Computed values

Formula; Space group; Case; Functional; Mean outward NN displacement Δr around the defect [Å]; Largest atomic shift in the host crystal [Å]
Ti5Ni4P4; P-1; neutral Ni-on-P antisite, 26-atom cell; r2SCAN meta-GGA; 0.005; 0.059
Ge2SbS3; P-1, #2; neutral S monovacancy (next to 1 Ge and 2 Sb), simulation box of 36 atoms; r2SCAN+rVV10; -0.071; 0.199
Rb2O; R-3m; neutral Rb vacancy (site 2 of 2), 24-atom cell; DFT (PBEsol); 0.032; 0.784
Mn4NbZr; F-43m, #216; neutral Nb on the Mn site, simulation box of 24 atoms; r2SCAN meta-GGA; 0.043; 0.064
Ag3Mg4; R-3, #148; neutral Mg monovacancy (next to 7 Ag and 7 Mg), simulation box of 28 atoms; r2SCAN meta-GGA; -0.211; 2.712
CuPdSc2; Fm-3m, #225; neutral Pd monovacancy, simulation box of 32 atoms; r2SCAN meta-GGA; -0.054; 0.054
ScCuZrSe4; Imma; neutral Se vacancy (next to 1 Cu, 2 Sc and 1 Zr), 28-atom cell; r2SCAN meta-GGA; 0.428; 0.747
Ti2ZrN3; P-3m1, #164; neutral N monovacancy (site 2 of 4), simulation box of 48 atoms; r2SCAN meta-GGA; 0.078; 0.081
AlIn4As5; Cm, #8; neutral Al on the In site (site 1 of 2), simulation box of 30 atoms; r2SCAN meta-GGA; -0.145; 0.154
Ni4La2P3; I-4m2, #119; neutral P monovacancy (6-fold site), simulation box of 36 atoms; r2SCAN meta-GGA; 0.064; 0.426
Zn4Cd2S3Te3; P3m1, #156; neutral S monovacancy (next to 1 Cd and 3 Zn), simulation box of 48 atoms; r2SCAN meta-GGA; -0.106; 1.125
CoRuSrO6; P312, #149; neutral O monovacancy, simulation box of 27 atoms; r2SCAN meta-GGA; 0.224; 0.281
Ag5Pd2; P-1, #2; neutral Ag monovacancy (next to 6 Ag and 6 Pd), simulation box of 28 atoms; r2SCAN meta-GGA; -0.036; 0.086
GaCoFeZr; F-43m, #216; neutral Co on the Zr site, simulation box of 32 atoms; DFT (PBEsol); -0.122; 0.174
RhRuLaAs2; I-4m2, #119; neutral La on the Ru site, simulation box of 25 atoms; r2SCAN meta-GGA; 0.387; 0.399
V2Mo2S7Te; P3m1, #156; neutral Te on the S site (site 6 of 7), simulation box of 36 atoms; r2SCAN+D3(BJ); 0.146; 0.170